DFT results

Q: What does HISS give for vacant O site in amorphous In–Ga–Zn oxide (In:Ga:Zn = 1:3:6) (sample #2 (154 atoms), Fermi level at the CBM, relative to ½O2) (remark: a learned potential made the glass; not checked against measurements; corrected for the glass's own relaxation)?
A: The E_form,min + E_mig (long-range), charge +2 is 5.23 eV.

Task: estimate the HISS result for missing oxygen atom in a low-density amorphous InGaZnO4 network of 5.53 g/cm³ (sample #4 (168 atoms), Fermi level at the CBM, relative to ½O2) (remark: a learned potential made the glass; not checked against measurements; corrected for the glass's own relaxation).
Answer: E_form,min + E_mig (long-range), charge +2 5.00 eV

Q: What does HISS give for a-In-Ga-O (In:Ga = 3:1) containing an H_i defect (sample #3 (180 atoms), Fermi level at the CBM, relative to ½H2) (remark: a learned potential made the glass; the activation energy is too high, to judge by measurements)?
A: The E_form,min + E_mig (long-range), charge +1 is 0.39 eV.

Q: What does DD-PBE0 give for vacant O site in amorphous In–Ga–Zn oxide (In:Ga:Zn = 4:1:1) (sample #1 (174 atoms), Fermi level at the CBM, relative to ½O2) (remark: a learned potential made the glass; not checked against measurements; the highest saddle's energy is only estimated)?
A: The E_form,min + E_mig (long-range), charge +2 is 3.25 eV.

Task: estimate the HISS result for vacant O site in amorphous In–Ga–Zn oxide (In:Ga:Zn = 3:2:1) (sample #3 (174 atoms), Fermi level at the CBM, relative to ½O2) (remark: a learned potential made the glass; not checked against measurements; corrected for the glass's own relaxation).
Answer: E_form,min + E_mig (long-range), charge +2 4.25 eV

Q: What does HSE06 (relaxed in HSE06) give for missing oxygen atom in amorphous In-Ga oxide with an In-to-Ga atomic ratio of 2:1 (sample #6 (180 atoms), Fermi level at the CBM, relative to ½O2) (remark: a learned potential made the glass; not checked against measurements; corrected for the glass's own relaxation)?
A: The E_form,min + E_mig (long-range), charge +2 is 3.07 eV.

Q: What does DD-PBE0 give for an O vacancy in amorphous Ga2O3 (180-atom sample no. 5, Fermi level at the conduction band minimum, against ½O2) (remark: a learned potential made the glass; not checked against measurements)?
A: The E_form,min + E_mig (long-range), charge +2 is 6.43 eV.

Q: What does HSE06 hybrid DFT give for H interstitial defect in amorphous In2O3 (sample #3 (180 atoms), Fermi level at the CBM, relative to ½H2) (remark: a learned potential made the glass; the activation energy is too high, to judge by measurements)?
A: The E_form,min + E_mig (long-range), charge +1 is -0.34 eV.